First-principles data

Na3ScCl6 in P21/c / r2SCAN+rVV10 / ΔH_f -2.30 eV/atom
BaPdSnS₄ in I4/mcm / r2SCAN meta-GGA / theoretical minimum direct band gap 1.92 eV
silver indium ditelluride (AgInTe₂) in I-42d / evGW0 from r2SCAN / evGW0 direct band gap 1.05 eV [observed: smallest direct gap = 1.12 eV (300 K, absorption)]
Mg₂Zr₅O₁₂ in P1, O monovacancy / r2SCAN, against HSE06's band edges / energy separation between the deepest defect level and the nearest band edge 1.74 eV
Y₃Ge₅Br in Pmmn / GGA-PBEsol / total magnetic moment per atom 0.00 μ_B/atom
Ti₅Ru₁₀Sn₂Si₃ in C2/m, (22-3)-oriented surface / r2SCAN+rVV10 / E_surf 2.75 J m-2
YNi2Cu3 in Imm2 / GGA-PBEsol / shear modulus μ 58 GPa / E 153 GPa
Pd₅Tl in Pmm2, (001)-oriented surface / r2SCAN meta-GGA (remark: on the Pd5Tl side of (001), next to Pd) / kinetic barrier to dissociative adsorption of H₂O gas with the r2SCAN meta-GGA 0.28 eV / r2SCAN H₂O* dissociation barrier 0.72 eV / r2SCAN saddle-point energy for H₂O dissociation 0.28 eV / DFT-r2SCAN energy of side-by-side H₂O dissociation products -0.37 eV
Na₃AgMo₂O₈ in R-3m / r2SCAN meta-GGA / total magnetic moment per atom 0.00 μ_B/atom
PbMg₂O₄ in Pnma / HSE06 hybrid DFT / theoretical energy gap 2.18 eV
Mg2AsN3 in Cmc21 / r2SCAN meta-GGA / mass per unit volume 3.83 g/cm³ / energy above the convex hull of competing phases -139 meV/atom / cohesive energy E_c 4.10 eV/atom
PbSiC₂ in I-42d / HSE06 hybrid DFT / theoretical energy gap 2.21 eV
TlCl3 in R-3c, (01-12) surface / HSE06, with the vacuum from r2SCAN+rVV10 / IP_HSE06 8.97 eV / electron affinity (EA) from the HSE06 hybrid functional 6.99 eV
K6Ir2O9 in Pmmn / r2SCAN meta-GGA / total magnetic moment per atom 0.00 μ_B/atom
Y₆O₆(CN₂)₂Se in P-3m1 / r2SCAN meta-GGA / high-frequency dielectric constant ε_∞ (r2SCAN) 4.18
SrLaZnTaO₆ in P2₁ / r2SCAN meta-GGA / shear modulus μ 65 GPa / E 170 GPa
MgV₂O₄(OH)₄ in C2 / r2SCAN+rVV10 / mass per unit volume 2.96 g/cm³ / energy above the convex hull of competing phases 65 meV/atom / cohesive energy E_c 4.91 eV/atom
Al₃RuO₆ in R3, (0001)-oriented surface / r2SCAN meta-GGA / E_surf 1.70 J m-2
Hf2FeCo5B2 in P4/mbm, elements: metals / r2SCAN meta-GGA / lowest antisite pair formation energy 0.98 eV
gallium monoselenide (GaSe) in C2/c / HSE06 hybrid DFT / theoretical minimum direct band gap 1.04 eV / theoretical band gap with SOC 0.93 eV [observed: GaSe (phase not stated): band gap = 2.02 eV (298 K); GaSe (ε, P-6m2): smallest direct gap = 2.03 eV (single crystal, 300 K, from excitonic lineshape fit to absorption edge, E perpendicular to c, optical absorption)]
CuBe₂AlTe₄ in I-4 / r2SCAN+rVV10 / total magnetic moment per atom 0.00 μ_B/atom
Ra₃Ge₄Se in I4/mcm, no spin / r2SCAN meta-GGA / mass per unit volume 6.40 g/cm³ / cohesive energy E_c 3.79 eV/atom
La₈SiTe₇ in Fm-3m / r2SCAN+rVV10 / B_0 59 GPa
Y₁₆Bi₁₅Te₁₇ in P-42m / r2SCAN+rVV10 / mass per unit volume 7.89 g/cm³ / energy above the convex hull of competing phases 9 meV/atom / cohesive energy E_c 4.35 eV/atom / electronic DOS g(E_F) 0.14 per eV per atom